When Tl<sub>3</sub>NSe<sub>2</sub>S [Cm, monoclinic] is calculated with DFT-PBE, the energy of mixing from Tl3NSe3 and Tl3NS3 in the R3m structure is -3.296 meV/atom.